Calculated properties

| Compound | Space group | Case | Method | Remark | Result |
|---|---|---|---|---|---|
| GaInSe₆Zn₃ | R3m | - | BEEF-vdW | - | lowest zone-center optical phonon frequency (negative if imaginary) 23.09 cm^-1 |
| Ag₃As₁₁ | Cm | -2% isotropic strain within the (001) plane | hybrid DFT (HSE06) | - | lowest zone-center optical phonon frequency (negative if imaginary) 39.11 cm^-1 |
| AuLiO₂Te₂Y₂ | P4̄m2 | uniaxial strain ∥ [100]: +0.8% | DFT (r2SCAN) | - | lowest zone-center optical phonon frequency (negative if imaginary) 29.48 cm^-1 |
| PbSe2 | I4/mcm | at 1.5 GPa | DFT (LDA) | - | lowest zone-center optical phonon frequency (negative if imaginary) -50.64 cm^-1 |
| Ga₃P₂Sb | P4̄m2 | lattice fixed to that of Al₃P₂Sb | PET-MAD-S 1.6+D3(BJ) (machine-learned potential) | - | lowest zone-center optical phonon frequency (negative if imaginary) 49.27 cm^-1 |
| Ba4BiTe2Br | I4/mmm | on the lattice of Sr4BiTe2Br | DFT-PBEsol | - | lowest zone-center optical phonon frequency (negative if imaginary) 33.88 cm^-1 |
| SrCaZnS3 | C2/c | - | MACE-MPA-0+D3(BJ) (machine-learned potential) | - | lowest zone-center optical phonon frequency (negative if imaginary) -147.4 cm^-1 |
| GaInTe₃ | P2₁/m | - | rVV10 | - | lowest zone-center optical phonon frequency (negative if imaginary) 24.27 cm^-1 |
| F₄LiRh | Cmmm | uniaxial strain ∥ [010]: -1.2% | DFT-PBEsol | - | lowest zone-center optical phonon frequency (negative if imaginary) 61.32 cm^-1 |
| infinite-layer CaCuO₂ | - | - | DFT (LDA) | - | lowest zone-center optical phonon frequency (negative if imaginary) 135.6 cm^-1 |
| Al₉CuTi₂ | P3̄m1 | - | PET-OMat-S (machine-learned potential) | - | lowest zone-center optical phonon frequency (negative if imaginary) -68.87 cm^-1 |
| Cu₃Sn | P6₃/mmc | strained +2.25% in shear between [11̄00] and [112̄0] | DFT-PBEsol | - | lowest zone-center optical phonon frequency (negative if imaginary) 84.85 cm^-1 |
| CuTeTl | P4/nmm | - | r2SCAN+rVV10 | - | lowest zone-center optical phonon frequency (negative if imaginary) -33.29 cm^-1 |
| SnSiO4 | Cmmm | -1% uniaxial strain along [001] | DFT-PBEsol | - | lowest zone-center optical phonon frequency (negative if imaginary) 131.6 cm^-1; lattice thermal conductivity at room temperature, averaged over x, y and z 34.98 W/mK; direction-averaged lattice contribution to the thermal conductivity at room temperature with every element isotopically pure 36.50 W/mK |
| BaF₂Sr | R3̄m | biaxially strained by +3% in the (0001) plane, cell otherwise fixed | PET-MAD-S 1.6 (machine-learned potential) | - | lowest zone-center optical phonon frequency (negative if imaginary) 74.13 cm^-1 |
| Sn2AsTe | R-3m | - | MACE-MPA-0 (machine-learned potential) | - | lowest zone-center optical phonon frequency (negative if imaginary) 35.93 cm^-1 |
| altaite (PbTe) | - | uniaxial strain ∥ [111]: +1.2% | DFT-PBEsol | - | lowest zone-center optical phonon frequency (negative if imaginary) 38.88 cm^-1 |
| CrAuTe4 | P2/m | - | DFT-PBEsol | not the ground state | lowest zone-center optical phonon frequency (negative if imaginary) 53.55 cm^-1 |
| NiRuY₂Zn | Imm2 | - | DFT-PBEsol | - | lowest zone-center optical phonon frequency (negative if imaginary) 96.80 cm^-1 |
| BeCd₂Te₅Zn₂ | R3m | lattice fixed to that of BeHg₂Zn₂Te₅ | DFT-PBEsol | - | lowest zone-center optical phonon frequency (negative if imaginary) 23.23 cm^-1 |
| Nb₂RhV | P4/mmm | +4.5% isotropic strain within the (001) plane | DFT-PBEsol | - | lowest zone-center optical phonon frequency (negative if imaginary) 112.8 cm^-1 |
| CN₄Si₂ | Aea2 | +0.5% isotropic strain within the (001) plane | DFT-PBEsol | - | lowest zone-center optical phonon frequency (negative if imaginary) 105.1 cm^-1; average ε_∞ 3.573; long-wavelength index of refraction (isotropic average) 1.890 |
| AgIn3As2Se2 | P-4m2 | - | DFT (LDA) | - | lowest zone-center optical phonon frequency (negative if imaginary) 30.61 cm^-1 |
| GdRu₂ | Fd3̄m | lattice fixed to that of GdFe₂ | DFT (r2SCAN) | - | lowest zone-center optical phonon frequency (negative if imaginary) 62.90 cm^-1 |
| Sn3Ge8Si | P3m1 | - | GFN1-xTB (tight binding) | - | lowest zone-center optical phonon frequency (negative if imaginary) 24.08 cm^-1 |
| As₂B₅Bi₂Sb | R3m | - | MACE-MPA-0 (machine-learned potential) | - | lowest zone-center optical phonon frequency (negative if imaginary) 41.93 cm^-1 |
| Cd2Al2Se5 | P-3m1 | on the lattice of Mg2Al2Se5 | HSE06+D3 | - | lowest zone-center optical phonon frequency (negative if imaginary) 36.26 cm^-1 |
| TaAl3 | Pm-3m | - | SevenNet-l3i5 (machine-learned potential) | - | lowest zone-center optical phonon frequency (negative if imaginary) 151.7 cm^-1 |
| BaInPt₄ | F4̄3m | - | DFT-PBEsol | - | lowest zone-center optical phonon frequency (negative if imaginary) 54.53 cm^-1 |
| Ag₂Au₃ | C2/m | - | MACE-MPA-0 (machine-learned potential) | - | lowest zone-center optical phonon frequency (negative if imaginary) 56.74 cm^-1 |
| Ga₅In₃S₃Se₅ | P3m1 | biaxially strained by +1.5% in the (0001) plane, cell otherwise fixed | r2SCAN+D3(BJ) | - | lowest zone-center optical phonon frequency (negative if imaginary) 12.01 cm^-1 |
| F₆MgTi | Fm3̄m | - | DFT (r2SCAN) | - | lowest zone-center optical phonon frequency (negative if imaginary) -33.26 cm^-1; average ε_∞ 2.138; long-wavelength index of refraction (isotropic average) 1.462; birefringence n_∥ − n_⊥ relative to the optic axis 0.000 |